Computed values

Crystal & Symmetry & System & Functional & Remark & Result \\
\hline
BiLuO$_2$ & R$\bar{3}$m, rhombohedral & (11$\bar{2}$0) facet, 3.4 Å thick & r²SCAN & - & mean distance to the nearest neighbour 2.131 Å; distance between the film's outermost nuclei 1.873 Å; shortest distance between two atoms 2.061 Å \\
Nb5Te4 & I4/m & N substituting for Te, 1 in 12 & rev-vdW-DF2 & doubtful: it includes the strain energy of another functional's geometry & substitution energy -0.23 eV \\